According to r²SCAN, Pd3Pt2Al (Cmmm) has a states at the Fermi level of 0.72 per eV per atom.
According to r²SCAN+rVV10, MnAuTe4 (P2/m) has a states at the Fermi level of 0.30 per eV per atom.
According to r²SCAN, PuPd6Au (P4/mmm) has a states at the Fermi level of 0.35 per eV per atom.
According to r²SCAN, Sc3Zr3PdTe2 (P-62m) has a states at the Fermi level of 0.95 per eV per atom.
At the r²SCAN level, Mg5Rh2Ir (I4/mmm) shows a states at the Fermi level of 0.34 per eV per atom.
According to r²SCAN, BaMg5In2 (Immm) has a states at the Fermi level of 0.36 per eV per atom.
At the r²SCAN+rVV10 level, BaSc2Sb2 (I4/mmm) shows a states at the Fermi level of 0.53 per eV per atom.
At the r²SCAN level, Ti2Mn (I4/mmm) shows a states at the Fermi level of 0.68 per eV per atom.
According to r²SCAN, SrFe2As2 (I4/mmm) has a states at the Fermi level of 0.083 per eV per atom.
At the r²SCAN level, Cu3Ag (Pmmm) shows a states at the Fermi level of 0.27 per eV per atom.
According to r²SCAN, SrZn3Ge2 (C2/m) has a states at the Fermi level of 0.18 per eV per atom.
At the r²SCAN level, Y2NbIr4Ge3 (P-4m2) shows a states at the Fermi level of 0.56 per eV per atom.
At the r²SCAN level, Ti3NbZn4 (Pmmm) shows a states at the Fermi level of 0.47 per eV per atom.
According to r²SCAN, Mn2NiPd6 (Fmmm) has a states at the Fermi level of 0.68 per eV per atom.
At the r²SCAN level, Yb2OS2 (P21/c) shows a states at the Fermi level of 0.37 per eV per atom.
According to r²SCAN, Mn6CoRh (P4/mmm) has a states at the Fermi level of 0.48 per eV per atom.